When monoclinic Cu2HgGeS3Se in Cm is calculated with GAM, the calculated maximum gap around the Fermi energy is 0.359 eV and the calculated E_gap (HOMO-LUMO) is 0.359 eV. We ran optB88-vdW on a neutral Sn_Si center (4-fold site) in rhombohedral Sn3GeSi2N8 in R3m (supercell size: 28 atoms) and found that its calculated maximum gap around the Fermi energy is 1.144 eV and its calculated E_gap (HOMO-LUMO) is 1.144 eV. We ran rMS-RPBEl on a neutral Mo vacancy (next to 4 Mo and 12 V) in HfV8Mo3 in P3m1 (36-atom cell, from the pure elements) (remark: doubtful: it includes the strain energy of another functional's geometry) and found that its energy of formation is 5.46 eV. When a (010)-oriented monoclinic PdGa3Sn surface in P2_1/m (3.9-Å-thick slab) is calculated with HSEsol (remark: doubtful: it includes the strain energy of another functional's geometry), the specific surface energy is 0.75 J m-2. When a (100)-oriented tetragonal KLiCrO4 surface in I-4 (13.8-Å-thick slab) is calculated with r²SCAN+rVV10, the EA is 3.63 eV. When Co2Pt3 in I4/mmm is calculated with MACE-MPA-0 (machine-learned potential), the bulk modulus B is 247 GPa. When a film, in (0001) orientation, of Ba2NiF6 (slab thickness of about 9 Å, surface indexed in the ordered cell) is calculated with DFT-HSE06, the largest on-site spin moment is 1.774 Bohr magnetons. We ran SevenNet-0+D3(BJ) (machine-learned potential) on an As_S center in 2H-SnS2 in P-3m1 (1 of 18 replaced) and found that its substitution energy is 1.11 eV. When a (010)-oriented orthorhombic Ti5C4O surface in Immm (8.5-Å-thick slab) is calculated with DFT-r2SCAN, the calculated E_gap is 0.00 eV. When monoclinic CdHgZn2Se4 in Pm is calculated with PET-MAD-S 1.6 (machine-learned potential), the cell volume per atom is 25.8 Å³ per atom. We ran DFT-r2SCAN on an isolated sheet of LiO2Cl and found that its calculated maximum gap around the Fermi energy is 3.968 eV and its calculated E_gap (HOMO-LUMO) is 3.968 eV. When a neutral Pt vacancy in Ca2PtAuN in P4/mmm (30-atom cell) is calculated with DFT-HSE06, the electronic DOS in a window of about ±0.4 eV centered on the Fermi energy is 0.366 states/eV per atom.